crystal	symmetry	system	functional	density of states within about 0.2 eV of the Fermi level [states/eV per atom]	spin polarisation near the Fermi level [%]	largest spin moment on one atom [μB]	energy relative to the unstrained cell [meV/atom]	uniaxial stress, positive in tension [GPa]
rutile VO2	P4_2/mnm	uniaxial [110] strain of -0.75%	DFT-PBEsol	0.502	83.79	0.869	0.790	-3.621